Calculated properties

gaseous CuF(dmap), name: (1-dimethylamino-2-propoxo)fluorocopper; ωB97M-V//ωB97X-D3(BJ); contribution of copper 3d atomic orbitals to the molecular orbital holding the excess electron in the relaxed anion 59 %; contribution of copper 4s atomic orbitals to the molecular orbital holding the excess electron in the relaxed anion 16 %; contribution of oxygen 2p atomic orbitals to the molecular orbital holding the excess electron in the relaxed anion 8 %; contribution of nitrogen 2p atomic orbitals to the molecular orbital holding the excess electron in the relaxed anion 7 %; √⟨r²⟩ of the excess-electron orbital at the anion's equilibrium structure 1.5 angstrom